First-principles data

Compound & Method & Remark & Thermal conductivity (Allen-Feldman, 100 K) [W/(m K)] & Thermal conductivity (Allen-Feldman, 150 K) [W/(m K)] & Thermal conductivity (Allen-Feldman, 200 K) [W/(m K)] & Thermal conductivity (Allen-Feldman, 250 K) [W/(m K)] & Thermal conductivity (Allen-Feldman, 400 K) [W/(m K)] & Thermal conductivity (Allen-Feldman, 500 K) [W/(m K)] \\
\hline
an amorphous solid of 38.7% Si3N4, 61.3% AlN by moles & r²SCAN+rVV10 & a learned potential made the glass; this method failed its lab check; its conductivities tend to be low & 0.520 & 0.855 & 1.12 & 1.31 & 1.65 & 1.77 \\